First-principles data

At the hybrid DFT (HSE06) level, the (110) surface of SrHfO3 (Cmcm) (ending in 2 O over O, from the bulk band edges) shows a conduction band minimum below the vacuum level of 1.5 eV. According to hybrid DFT (HSE06), the Ca₂FeN₂ (001) surface (#12) (Fe-terminated, with N beneath, from the bulk band edges) has a conduction band minimum below the vacuum level of 2.0 eV.